Calculated properties

F atom transfer from adsorbed SiHF to the Si-terminated (112) surface of tetragonal WSi₂, leaving SiH* was studied in rev-vdW-DF2 (remark: this method missed its lab check; the surface itself rearranges), where its activation barrier from the adsorbed reactant equals 0.58 eV.
dissociation of adsorbed HCl into Cl* and H* on Mo(321) at a Cl precoverage of 9.0 nm⁻² (periodic surface cell of 1.11 square nanometres) was studied in rev-vdW-DF2 (remark: this method missed its lab check on clean surfaces' barriers; the layer rearranges into a higher form than its reference, and a lower one may exist; the saddle is mainly another motion than the bond's breaking), where its activation barrier from the adsorbed reactant equals 0.58 eV, its reverse activation barrier from the separately adsorbed products equals 1.85 eV and its energy of the transition state relative to the gas-phase reactant equals 0.36 eV.
Within optB88-vdW//rev-vdW-DF2, the RhO(CH₂CHCH₂)* fragmentation step giving RhO* + CH₂CHCH₂* on an Rh(211) slab (remark: the same calculation in rev-vdW-DF2 missed its lab check) is found to have an activation barrier from the adsorbed reactant of 0.14 eV.
the reaction CH3N* → CH2N* + H* on Cu(111) was studied in RPBE//rev-vdW-DF2, where its activation barrier from the adsorbed reactant equals 1.25 eV.
H–N bond cleavage in adsorbed NH on Ru(101̄1), leaving H* and N* was studied in r2SCAN+rVV10//rev-vdW-DF2 (remark: the same calculation in rev-vdW-DF2 missed its lab check), where its activation barrier from the adsorbed reactant equals 1.28 eV.
SiF* → F* + Si* on Ni/Si-terminated NiSi(111) was studied in optB88-vdW//rev-vdW-DF2 (remark: the same calculation in rev-vdW-DF2 missed its lab check; the surface itself rearranges; only an estimate, as no saddle converged), where its activation barrier from the adsorbed reactant equals 0.91 eV.
Within rev-vdW-DF2, the reaction PH* → H* + P* on Si-terminated Mo3Si(110) (remark: this method missed its lab check) is found to have an activation barrier from the adsorbed reactant of 0.19 eV.
Within optB88-vdW//rev-vdW-DF2, H loss from cyclo[CH₂CH₂CH₂CH₂CH₂CH₂CHCH]* to the surface, giving cyclo[CH₂CH₂CH₂CHCH₂CH₂CHCH]* + H*, on Ir(111) (remark: the same calculation in rev-vdW-DF2 missed its lab check) is found to have an activation barrier from the adsorbed reactant of 0.99 eV and an energy of the transition state relative to the gas-phase reactant of -0.70 eV.
Within optB88-vdW//rev-vdW-DF2, the dissociation of adsorbed CpH into adsorbed Cp and H on Co/Si-terminated CoSi₂(110) (remark: the same calculation in rev-vdW-DF2 missed its lab check) is found to have an activation barrier from the adsorbed reactant of 0.90 eV and an energy of the transition state relative to the gas-phase reactant of -0.61 eV.
the reaction ring-C6* → chain-C6* on Si-terminated tetragonal MoSi2(112) (chain-C6: a chain of bare carbon atoms, ring-C6: a ring of bare carbon atoms) was studied in r2SCAN+rVV10//rev-vdW-DF2 (remark: the same calculation in rev-vdW-DF2 missed its lab check; a pose that displaces a surface atom is lower; the surface itself rearranges), where its activation barrier from the adsorbed reactant equals 1.00 eV.
the reaction Ti(C6H6)2* → Ti(C6H6)* + C6H6* on Si-terminated C54-TiSi2(111) precovered with 17.6 Si per nm² (1.82 nm² cell) was studied in optB88-vdW//rev-vdW-DF2 (remark: the same calculation in rev-vdW-DF2 missed its lab check on clean surfaces' barriers; the layer is metastable; DFT didn't follow the whole path), where its activation barrier from the adsorbed reactant equals 0.88 eV and its energy of the transition state relative to the gas-phase reactant equals -0.53 eV.
the reaction Cu(hfac)2* → Cu(CF3C(O)CC(CF3)O)(hfac)* + H* on Al-terminated θ-CuAl2(001) precovered with 21.9 Cu per nm² (1.83 nm² cell, hfac: hexafluoroacetylacetonate) was studied in RPBE//rev-vdW-DF2 (remark: the surface itself rearranges; the layer rearranges into a lower form than its reference; it may split as it lands; counts from the reactant's rearranged layer; the layer is metastable), where its activation barrier from the adsorbed reactant equals 2.14 eV.
Within optB88-vdW//rev-vdW-DF2, the dissociation of adsorbed CH₃N(CH₂)CH₂CN(CH₃)CH₃ into adsorbed CH₃N(CH)CH₂CN(CH₃)CH₃ and H on Ni(111) (remark: the same calculation in rev-vdW-DF2 missed its lab check) is found to have an activation barrier from the adsorbed reactant of 0.74 eV.
Ta(HCl)(NH₂)* → Ta(NH₂)* + HCl* on the N-terminated ε-TaN(101̄1) surface was studied in r2SCAN+rVV10//rev-vdW-DF2 (remark: the same calculation in rev-vdW-DF2 missed its lab check; freeing the products takes more than this barrier; the barrier may be far too high, as the path may not begin at the reactant's lowest pose; a reactant or product has no intact minimum; further bonds break past the saddle), where its activation barrier from the adsorbed reactant equals 0.45 eV.
Within RPBE//rev-vdW-DF2, the elementary step CH₃CNCH₃* → CH₃CNCH₂* + H* at the Al/Rh-terminated (110) surface of RhAl is found to have an activation barrier from the adsorbed reactant of 1.53 eV.
Within optB88-vdW//rev-vdW-DF2, the reaction CH3C(CH)NCHCHNC(CH2)CH3* → CH3C(CH)NCHCHNC(CH)CH3* + H* on Al/Ni-terminated NiAl(110) (remark: the same calculation in rev-vdW-DF2 missed its lab check) is found to have an activation barrier from the adsorbed reactant of 0.41 eV.
Within rev-vdW-DF2, the elementary step Mo(NH₃)F₃* → Mo(NH₃)F₂* + F* on β-Mo₂N(001) (Mo/N termination) (remark: this method missed its lab check) is found to have an activation barrier from the adsorbed reactant of 0.35 eV.
the reaction cyclo[C(CH2CH3)(SiH2)CHCHCHCH]* → cyclo[C(CH2CH3)(SiH)CHCHCHCH]* + H* on Ru/Si-terminated CsCl-type RuSi(110) was studied in r2SCAN+rVV10//rev-vdW-DF2 (remark: the same calculation in rev-vdW-DF2 missed its lab check), where its activation barrier from the adsorbed reactant equals 0.60 eV.
Within r2SCAN+rVV10//rev-vdW-DF2, *AlHI₂ → *AlHI + *I on Al₃Ta(110) (Al-terminated) (remark: the same calculation in rev-vdW-DF2 missed its lab check) is found to have an activation barrier from the adsorbed reactant of 0.60 eV and an energy of the transition state relative to the gas-phase reactant of -2.13 eV.